Compound  System  Method  Remark  QTAIM charge of H [e]
H_i in low-density a-InGaZnO4 (ρ = 4.75 g/cm³)  charge state 0, H bonded to two Zn atoms (1.76 and 1.78 Å), closest O 2.26 Å away from H  r²SCAN  a learned potential made the glass  -0.20